Computed values

formula & space group & theory & elastic tensor component C44 [GPa] & νH & empirically predicted hardness HV [GPa] & polycrystalline longitudinal sound velocity [km s⁻¹] & S-wave velocity of the polycrystalline material [km s⁻¹] & θD^el [K] \\
\hline
Ga3BN2P2 & P-4m2, No. 115 & PET-OMAD-S (machine-learned potential) & 109.8 & 0.266 & 11.70 & 7.087 & 4.002 & 559.3 \\